Simulation summary

r2SCAN with a full core hole run on a-In–Ga–Zn–O with cation ratio In:Ga:Zn = 4:1:1, O atom (neighbours Ga at 1.87 Å (which has 5 O), In at 2.10 Å (6 O), In at 2.10 Å (5 O); 2.39 Å from the defect) at an O vacancy (charge +2; the missing O was bonded to 3 In and 1 Zn; nearest metals In at 2.4 Å, In at 2.4 Å, In at 2.5 Å, Zn at 2.5 Å and Zn at 3.2 Å), 1 eV broadening applied, energy calibrant: measured ZnO peak (remark: not checked against measurements; a learned potential made the glass) finished: peak cross-section of the O K-edge absorption (1st of 4 peaks) = 1.26 Mb, peak cross-section of the O K-edge absorption (2nd of 4 peaks) = 0.79 Mb, peak cross-section of the O K-edge absorption (3rd of 4 peaks) = 0.62 Mb, peak cross-section of the O K-edge absorption (4th of 4 peaks) = 0.47 Mb
LAK with a full core hole on r2SCAN geometries run on a-In–Ga–Zn–O with cation ratio In:Ga:Zn = 1:3:2, O atom (of a hydroxyl; neighbours Ga at 1.91 Å (which has 4 O), Ga at 1.95 Å (4 O); H at 0.993 Å; 0.99 Å from the defect) at interstitial H (charge +1; as a hydroxyl; nearest metals Ga at 2.4 Å, Ga at 2.5 Å, Ga at 2.5 Å, Ga at 2.7 Å and In at 3.2 Å), 1 eV broadening applied, energy calibrant: measured ZnO peak (remark: not checked against measurements; a learned potential made the glass) finished: peak cross-section of the O K-edge absorption (1st of 2 peaks) = 0.94 Mb, peak cross-section of the O K-edge absorption (2nd of 2 peaks) = 1.72 Mb
r2SCAN with half a core hole run on amorphous InGaZnO4 of low density (4.75 g/cm³), O atom (neighbours Ga at 1.85 Å (which has 4 O), Ga at 1.89 Å (4 O), Zn at 1.91 Å (3 O)), defect-free, quenched sample 2, 1 eV broadening, energy scale calibrated to ZnO's measured peak (remark: not checked against measurements; a learned potential made the glass) finished: peak cross-section of the O K-edge absorption (1st of 2 peaks) = 1.55 Mb, peak cross-section of the O K-edge absorption (2nd of 2 peaks) = 0.99 Mb
LAK with a full core hole on r2SCAN geometries run on a-In–Ga–Zn–O with cation ratio In:Ga:Zn = 1:3:6, O atom (neighbours Ga at 1.80 Å (which has 4 O), Ga at 1.85 Å (4 O), Zn at 2.06 Å (4 O); 3.22 Å from the defect) at an O vacancy (charge +2; the missing O was bonded to 2 Ga and 1 Zn; nearest metals Ga at 1.8 Å, Zn at 2.0 Å, Ga at 2.7 Å, Zn at 3.0 Å and Zn at 3.5 Å), 1 eV broadening applied, energy calibrant: measured ZnO peak (remark: not checked against measurements; a learned potential made the glass; includes a lasting rearrangement of the glass) finished: peak cross-section of the O K-edge absorption (the only peak) = 1.08 Mb
r2SCAN with a full core hole run on a-In–Ga–Zn–O with cation ratio In:Ga:Zn = 4:2:3, mean spectrum of 8 random O atoms, defect-free quenched configuration #3, spectral broadening 1 eV, measured ZnO peak used as the energy calibration standard (remark: not checked against measurements; a learned potential made the glass) finished: peak cross-section of the O K-edge absorption (the only peak) = 0.98 Mb
LAK with a full core hole on r2SCAN geometries run on a-In–Ga–Zn–O with cation ratio In:Ga:Zn = 2:1:1, O atom (neighbours In at 2.05 Å (which has 5 O), Ga at 2.07 Å (5 O), In at 2.24 Å (6 O), In at 2.31 Å (5 O)), defect-free quenched configuration #1, spectral broadening 1 eV, measured ZnO peak used as the energy calibration standard (remark: not checked against measurements; a learned potential made the glass) finished: peak cross-section of the O K-edge absorption (1st of 3 peaks) = 1.16 Mb, peak cross-section of the O K-edge absorption (2nd of 3 peaks) = 0.88 Mb, peak cross-section of the O K-edge absorption (3rd of 3 peaks) = 0.40 Mb
LAK with a full core hole on r2SCAN geometries run on amorphous InZnO_x (In/Zn = 1/1), O atom (neighbours In at 2.01 Å (which has 5 O), In at 2.12 Å (5 O), In at 2.12 Å (6 O)), defect-free quenched configuration #4, spectral broadening 1 eV, measured ZnO peak used as the energy calibration standard (remark: not checked against measurements; a learned potential made the glass) finished: peak cross-section of the O K-edge absorption (1st of 3 peaks) = 1.05 Mb, peak cross-section of the O K-edge absorption (2nd of 3 peaks) = 0.63 Mb, peak cross-section of the O K-edge absorption (3rd of 3 peaks) = 0.52 Mb
r2SCAN with half a core hole run on a-In–Ga–Zn–O with cation ratio In:Ga:Zn = 5:1:6, O atom (of a hydroxyl; neighbours In at 2.14 Å (which has 5 O), In at 2.20 Å (6 O), Zn at 2.47 Å (5 O); H at 0.994 Å; 0.99 Å from the defect) at interstitial H (charge +1; as a hydroxyl; nearest metals In at 2.5 Å, In at 2.7 Å, In at 2.7 Å, Zn at 2.8 Å and Zn at 3.0 Å), 1 eV broadening applied, energy calibrant: measured ZnO peak (remark: not checked against measurements; a learned potential made the glass) finished: peak cross-section of the O K-edge absorption (1st of 2 peaks) = 0.87 Mb, peak cross-section of the O K-edge absorption (2nd of 2 peaks) = 1.79 Mb